Simulation summary

[r2SCAN+rVV10] Cs2La2US6 in C2/m: hole mass (along b) = 15 m_e, hole mass (at 3° from a) = 38 m_e
[r2SCAN+U] Li4NiWO6 in C2: hole mass (at 2° from [101]) = 1.8 m_e, hole mass (along b) = 2.8 m_e, hole mass (at 3° from [10−1]) = 7.5 m_e
[r2SCAN meta-GGA] kröhnkite-type Na2Cd(SeO4)2·2H2O: hole mass (at 7° from the normal to the ab plane) = 1.6 m_e, hole mass (along b) = 7.8 m_e, hole mass (at 7° from a) = 8.5 m_e
[r2SCAN+rVV10] monoclinic Rb2CeScS4 in P2/m: hole mass (along b) = 12 m_e
[r2SCAN+rVV10] Li4TbHo3Te8 in R-3m: hole mass (in the ab plane) = 0.86 m_e, hole mass (along c) = 0.34 m_e
[r2SCAN+rVV10] triclinic K2NaIBr6 in P-1: hole mass (at 13° from [110]) = 2.5 m_e, hole mass (at 13° from the normal to the ab plane) = 14 m_e, hole mass (at 12° from [1−10]) = 43 m_e
[r2SCAN meta-GGA] tetragonal SrAu2S4 in I41/a: hole mass (in the ab plane) = 2.5 m_e, hole mass (along c) = 1.9 m_e
[r2SCAN meta-GGA] monoclinic Eu2Mo3O12: hole mass (at 3° from [101]) = 8.2 m_e, hole mass (at 22° from a) = 11 m_e, hole mass (along b) = 14 m_e
[r2SCAN+rVV10] C5H13NO in P212121: hole mass (along b) = 8.5 m_e, hole mass (along a) = 28 m_e
[r2SCAN meta-GGA] tetragonal MgTaVO6 in P42nm: hole mass (in the ab plane) = 1.9 m_e, hole mass (along c) = 3.0 m_e
[r2SCAN meta-GGA] monoclinic Na2Tm2B2TeO10 in P21/c: hole mass (at 3° from a) = 5.6 m_e, hole mass (along b) = 32 m_e, hole mass (at 3° from the normal to the ab plane) = 47 m_e
[r2SCAN meta-GGA] orthorhombic Al2O3 in Pbca: hole mass (along c) = 1.9 m_e, hole mass (along a) = 3.2 m_e, hole mass (along b) = 3.9 m_e
[r2SCAN meta-GGA] tetragonal LiUN2 in I41/amd: hole mass (in the ab plane) = 1.0 m_e
[r2SCAN+U+rVV10] LiNiCl4 in P-1: hole mass (at 27° from a) = 1.5 m_e, hole mass (at 3° from [011]) = 3.0 m_e, hole mass (at 13° from [1−11]) = 7.0 m_e
[r2SCAN+rVV10] MgBr2·H2O in Pnma: hole mass (along b) = 0.94 m_e, hole mass (along c) = 8.6 m_e, hole mass (along a) = 8.7 m_e
[r2SCAN+rVV10] triclinic SrSn4Se6 in P1: hole mass (at 17° from [110]) = 0.30 m_e, hole mass (at 6° from [1−10]) = 0.43 m_e, hole mass (at 16° from the normal to the ab plane) = 1.6 m_e